Calculated properties

Task: estimate the r2SCAN+rVV10 result for WTa₈ (space group I4/mmm).
Answer: width of the hyperbolic energy window 0.00 eV, C*ab 4, lightness index L* 71, CIELAB a* 4, colour coordinate b* -1 and minimum ħω_p over polarizations 6.28 eV

Q: What does r2SCAN meta-GGA give for Sn₅Sc₂ (space group Pmmn)?
A: The width of the hyperbolic energy window is 0.00 eV, the C*ab is 3, the lightness index L* is 83, the CIELAB a* is 3, the colour coordinate b* is 2 and the minimum ħω_p over polarizations is 2.74 eV.

Q: What does r2SCAN meta-GGA give for Pb₂La₄O (space group I4/mmm)?
A: The width of the hyperbolic energy window is 0.00 eV, the C*ab is 0.0, the lightness index L* is 71, the CIELAB a* is 0.00, the colour coordinate b* is 0.0 and the minimum ħω_p over polarizations is 1.88 eV.

Task: estimate the r2SCAN meta-GGA result for InPu (space group P4/mmm).
Answer: width of the hyperbolic energy window 0.00 eV, C*ab 2, lightness index L* 81, CIELAB a* 0.00, colour coordinate b* 2 and minimum ħω_p over polarizations 1.67 eV

Task: estimate the r2SCAN meta-GGA result for D019 MoRh3 (space group P63/mmc).
Answer: width of the hyperbolic energy window 0.00 eV, C*ab 3, lightness index L* 86.2, CIELAB a* 1, colour coordinate b* -3 and minimum ħω_p over polarizations 4.85 eV

Task: estimate the r2SCAN+rVV10 result for gamma-MoC (space group P-6m2).
Answer: width of the hyperbolic energy window 0.02 eV, C*ab 5, lightness index L* 75, CIELAB a* 1, colour coordinate b* -5 and minimum ħω_p over polarizations 3.79 eV

Task: estimate the r2SCAN meta-GGA result for NiCa₂Si (space group Pnma).
Answer: width of the hyperbolic energy window 0.29 eV, C*ab 1, lightness index L* 66, CIELAB a* 0.00, colour coordinate b* 1 and total solar absorptance of a smooth, flat surface 55 %

Task: estimate the r2SCAN meta-GGA result for Pd₅La (space group P6/mmm).
Answer: width of the hyperbolic energy window 0.00 eV, C*ab 3, lightness index L* 81, CIELAB a* -2, colour coordinate b* 2 and minimum ħω_p over polarizations 3.71 eV

Q: What does r2SCAN meta-GGA give for AlPt₂Pa (space group Fm-3m)?
A: The width of the hyperbolic energy window is 0.00 eV, the C*ab is 8, the lightness index L* is 78.6, the CIELAB a* is 1, the colour coordinate b* is 8 and the minimum ħω_p over polarizations is 4.81 eV.

Q: What does r2SCAN meta-GGA give for Ga₂Mg₃Sr (space group P6/mmm)?
A: The width of the hyperbolic energy window is 0.00 eV, the C*ab is 4, the lightness index L* is 85, the CIELAB a* is 2, the colour coordinate b* is 4 and the minimum ħω_p over polarizations is 5.07 eV.

Q: What does r2SCAN+rVV10 give for CaNi5 (space group P6/mmm)?
A: The width of the hyperbolic energy window is 0.00 eV, the C*ab is 5, the lightness index L* is 82, the CIELAB a* is 0.00, the colour coordinate b* is 5 and the minimum ħω_p over polarizations is 4.28 eV.

Task: estimate the r2SCAN meta-GGA result for Lu4SiSe3 (space group I4/mmm).
Answer: width of the hyperbolic energy window 0.00 eV, C*ab 6, lightness index L* 60, CIELAB a* -4, colour coordinate b* -4 and minimum ħω_p over polarizations 3.73 eV

Task: estimate the r2SCAN meta-GGA result for WC-type ZrSe (space group P-6m2).
Answer: width of the hyperbolic energy window 0.00 eV, C*ab 2, lightness index L* 74, CIELAB a* 1, colour coordinate b* 2 and total solar absorptance of a smooth, flat surface 53 %

Q: What does r2SCAN+rVV10 give for MoNbC (space group Fdd2)?
A: The width of the hyperbolic energy window is 0.00 eV, the C*ab is 1, the lightness index L* is 78, the CIELAB a* is 1, the colour coordinate b* is 1 and the minimum ħω_p over polarizations is 3.49 eV.

Task: estimate the r2SCAN+rVV10 result for Sn₃NiCa₃ (space group C2/m).
Answer: width of the hyperbolic energy window 0.00 eV, C*ab 2, lightness index L* 73, CIELAB a* 1, colour coordinate b* -1 and minimum ħω_p over polarizations 1.99 eV

Task: estimate the r2SCAN meta-GGA result for Ti₃SiN₂ (space group P6₃/mmc).
Answer: width of the hyperbolic energy window 0.00 eV, C*ab 9, lightness index L* 83, CIELAB a* 1, colour coordinate b* 8 and minimum ħω_p over polarizations 3.03 eV

Q: What does r2SCAN meta-GGA give for Nb₅Se₂ (space group I4/mmm)?
A: The width of the hyperbolic energy window is 0.00 eV, the C*ab is 7, the lightness index L* is 76, the CIELAB a* is 4, the colour coordinate b* is 6 and the minimum ħω_p over polarizations is 2.14 eV.

Q: What does r2SCAN meta-GGA give for bcc Ta?
A: The width of the hyperbolic energy window is 0.00 eV, the C*ab is 15, the lightness index L* is 68, the CIELAB a* is 15, the colour coordinate b* is -3 and the minimum ħω_p over polarizations is 8.85 eV.

Task: estimate the r2SCAN meta-GGA result for Li4Pd3 (space group I4/mmm).
Answer: width of the hyperbolic energy window 0.00 eV, C*ab 3, lightness index L* 79, CIELAB a* 1, colour coordinate b* 2 and minimum ħω_p over polarizations 5.45 eV

Q: What does r2SCAN+rVV10 give for Pd₃LaSe₄ (space group Pm-3n)?
A: The width of the hyperbolic energy window is 0.00 eV, the C*ab is 4, the lightness index L* is 70, the CIELAB a* is 0.00, the colour coordinate b* is 4 and the minimum ħω_p over polarizations is 2.46 eV.

Q: What does r2SCAN meta-GGA give for Heusler MnPd₂Ge?
A: The width of the hyperbolic energy window is 0.00 eV, the C*ab is 12.5, the lightness index L* is 70, the CIELAB a* is 10, the colour coordinate b* is 7 and the minimum ħω_p over polarizations is 6.42 eV.

Q: What does r2SCAN meta-GGA give for MnCo5Ga6 (space group P4/mmm)?
A: The width of the hyperbolic energy window is 0.00 eV, the C*ab is 4, the lightness index L* is 74.2, the CIELAB a* is 0.00, the colour coordinate b* is 4 and the minimum ħω_p over polarizations is 2.80 eV.

Task: estimate the r2SCAN+rVV10 result for Ti2Cu3 (space group P4/nmm).
Answer: width of the hyperbolic energy window 0.00 eV, C*ab 7, lightness index L* 78, CIELAB a* -2, colour coordinate b* 6 and minimum ħω_p over polarizations 1.66 eV

Task: estimate the r2SCAN meta-GGA result for Sc2Co3Si5 (space group C2/c).
Answer: width of the hyperbolic energy window 0.00 eV, C*ab 2, lightness index L* 74.3, CIELAB a* 0.00, colour coordinate b* 2 and minimum ħω_p over polarizations 1.63 eV

Task: estimate the r2SCAN+rVV10 result for Sn₂CuSb₃ (space group Cc).
Answer: width of the hyperbolic energy window 0.00 eV, C*ab 2, lightness index L* 72.5, CIELAB a* -1, colour coordinate b* -1 and total solar absorptance of a smooth, flat surface 54 %

Q: What does r2SCAN meta-GGA give for LaPd2Te2 (space group Pnma)?
A: The width of the hyperbolic energy window is 0.11 eV, the C*ab is 1.1, the lightness index L* is 71, the CIELAB a* is -1, the colour coordinate b* is 0.0 and the minimum ħω_p over polarizations is 1.19 eV.

Task: estimate the r2SCAN meta-GGA result for Nd2ZnSi3 (space group P6/mmm).
Answer: width of the hyperbolic energy window 0.00 eV, C*ab 11, lightness index L* 79, CIELAB a* -2, colour coordinate b* 11 and minimum ħω_p over polarizations 2.67 eV

Q: What does r2SCAN+rVV10 give for LaTlSn2 (space group P4/mmm)?
A: The width of the hyperbolic energy window is 0.00 eV, the C*ab is 4, the lightness index L* is 86.5, the CIELAB a* is 2, the colour coordinate b* is 4 and the minimum ħω_p over polarizations is 4.66 eV.

Q: What does r2SCAN meta-GGA give for Ni₃Fe₇ (space group P4/mmm)?
A: The width of the hyperbolic energy window is 0.00 eV, the C*ab is 2, the lightness index L* is 80, the CIELAB a* is -1, the colour coordinate b* is -1 and the minimum ħω_p over polarizations is 5.89 eV.

Q: What does r2SCAN+rVV10 give for AgSbTe2 (space group R-3m)?
A: The width of the hyperbolic energy window is 0.00 eV, the C*ab is 3, the lightness index L* is 89.4, the CIELAB a* is -2, the colour coordinate b* is -2 and the minimum ħω_p over polarizations is 2.78 eV.

Q: What does r2SCAN meta-GGA give for Y₁₁Ge₁₀ (space group I4/mmm)?
A: The width of the hyperbolic energy window is 0.00 eV, the C*ab is 2, the lightness index L* is 75, the CIELAB a* is -1, the colour coordinate b* is 1 and the minimum ħω_p over polarizations is 1.15 eV.

Q: What does r2SCAN+rVV10 give for CrNbGe (space group P-62m)?
A: The width of the hyperbolic energy window is 0.00 eV, the C*ab is 2, the lightness index L* is 78, the CIELAB a* is -2, the colour coordinate b* is 0.0 and the minimum ħω_p over polarizations is 1.68 eV.